{"formula": "AuMgSr₂", "sg": "P4/mmm", "case": "(110) surface, thickness t = 10.8 Å", "xc": "PBEsol", "density of electronic states g(E) within roughly 0.2 eV on either side of the Fermi level [states/eV per atom]": 0.760}
{"formula": "AlBa₃N₃", "sg": "P6₃/m", "case": "neutral Va_Ba defect, 42-atom supercell, elemental reference states", "xc": "HSE06", "remark": "doubtful: it includes the strain energy of another functional's geometry", "formation energy [eV]": 5.01}
{"formula": "MoHfO₄", "sg": "I4₁/amd", "xc": "PET-OMat-S (machine-learned potential)", "lowest ω_opt(Γ) (< 0 if imaginary) [cm-1]": 97.22}
{"formula": "CaAu2GaAl", "sg": "P4/nmm", "xc": "PBEsol", "calculated bandgap [eV]": 0.00}
{"formula": "Ni₂Y₅Te", "sg": "Fmmm", "case": "Br_Te defect, 1-in-4 replacement", "xc": "PBEsol", "ΔE_sub [eV]": 0.82}
{"formula": "AlW", "case": "thin (001)-oriented layer, ~12 Å thick ({100} of the parent cubic lattice), outermost Al replaced by Si", "xc": "mTASK", "density of electronic states g(E) within roughly 0.2 eV on either side of the Fermi level [states/eV per atom]": 0.354}
{"formula": "CdGa4O7", "sg": "C2/c", "case": "Hg substituting for Ga (site 2 of 2), 1 in 8", "xc": "r2SCAN+rVV10", "calculated width of the largest electronic gap close to E_F [eV]": 1.614, "calculated energy gap between occupied and unoccupied states [eV]": 0.468}
{"formula": "GaNb₂N", "sg": "P6₃/mmc", "case": "neutral Arᵢ defect, 32 atoms per supercell", "xc": "HSE06", "density of electronic states g(E) within roughly 0.4 eV on either side of the Fermi level [states/eV per atom]": 0.370}